Simulation summary

r2SCAN predicts that Ti2AlO in P63/mmc has a 400–700 nm absorption cross section per volume of a sphere in water in the small-particle limit of 15 μm²/μm³ and a 700–1350 nm absorption cross section per volume of a sphere in water in the small-particle limit of 4.3 μm²/μm³.
r2SCAN gives Sr2AuSi in P21/m a 400–700 nm absorption cross section per volume of a sphere in water in the small-particle limit of 24 μm²/μm³ and a 700–1350 nm absorption cross section per volume of a sphere in water in the small-particle limit of 5.5 μm²/μm³.
r2SCAN predicts that Mn2FeGa in Fm-3m, #225 has a 400–700 nm absorption cross section per volume of a sphere in water in the small-particle limit of 15 μm²/μm³ and a 700–1350 nm absorption cross section per volume of a sphere in water in the small-particle limit of 5.3 μm²/μm³.
r2SCAN predicts that Ti6PdGaN2 in Fm-3m, #225 has a 400–700 nm absorption cross section per volume of a sphere in water in the small-particle limit of 16 μm²/μm³ and a 700–1350 nm absorption cross section per volume of a sphere in water in the small-particle limit of 4.1 μm²/μm³.
r2SCAN gives BaGaGe in P-6m2, #187 a 400–700 nm absorption cross section per volume of a sphere in water in the small-particle limit of 13 μm²/μm³ and a 700–1350 nm absorption cross section per volume of a sphere in water in the small-particle limit of 9.0 μm²/μm³.
r2SCAN predicts that Zn2Ga3Al4 in C2/m, #12 has a 400–700 nm absorption cross section per volume of a sphere in water in the small-particle limit of 2.5 μm²/μm³ and a 700–1350 nm absorption cross section per volume of a sphere in water in the small-particle limit of 0.89 μm²/μm³.
r2SCAN gives Mg4Pt2GeSi in P-6m2, #187 a 400–700 nm absorption cross section per volume of a sphere in water in the small-particle limit of 14 μm²/μm³ and a 700–1350 nm absorption cross section per volume of a sphere in water in the small-particle limit of 4.9 μm²/μm³.
r2SCAN predicts that TbPtGe in Pnma, #62 has a 400–700 nm absorption cross section per volume of a sphere in water in the small-particle limit of 16 μm²/μm³ and a 700–1350 nm absorption cross section per volume of a sphere in water in the small-particle limit of 7.7 μm²/μm³.
r2SCAN gives ScTi2AlC in P4/mmm, #123 a 400–700 nm absorption cross section per volume of a sphere in water in the small-particle limit of 11 μm²/μm³ and a 700–1350 nm absorption cross section per volume of a sphere in water in the small-particle limit of 3.6 μm²/μm³.
r2SCAN gives LaRu3Si7 in R-3c, #167 a 400–700 nm absorption cross section per volume of a sphere in water in the small-particle limit of 8.3 μm²/μm³ and a 700–1350 nm absorption cross section per volume of a sphere in water in the small-particle limit of 6.5 μm²/μm³.
r2SCAN gives NpMn2 in Fd-3m a 400–700 nm absorption cross section per volume of a sphere in water in the small-particle limit of 13 μm²/μm³ and a 700–1350 nm absorption cross section per volume of a sphere in water in the small-particle limit of 2.6 μm²/μm³.
r2SCAN predicts that PtCuAl in C2/m, #12 has a 400–700 nm absorption cross section per volume of a sphere in water in the small-particle limit of 22 μm²/μm³ and a 700–1350 nm absorption cross section per volume of a sphere in water in the small-particle limit of 4.1 μm²/μm³.